Calculated properties

We ran r2SCAN on the (11-20) surface of Mg2Ti4CN (P-3m1) (7.6 Å film) and found that its mean distance to the nearest neighbour is 2.270 Å, its distance between the film's outermost nuclei is 6.171 Å and its shortest distance between two atoms is 1.918 Å.
We ran LDA on Ca4Ag4Te4I3Cl (Cm) (remark: doubtful: it includes the strain energy of another functional's geometry) and found that its energy of formation is -1.25 eV per atom.
We ran r2SCAN+D3(BJ) on CdZn4S3Te2(010) (Imm2) (d_slab = 6.1 Å) and found that its electron affinity is 3.75 eV.
We ran HSE06 on a sheet of MnS5F (P1) (1 ML) (remark: doubtful: it includes the strain energy of another functional's geometry) and found that its energy of formation is -0.43 eV per atom.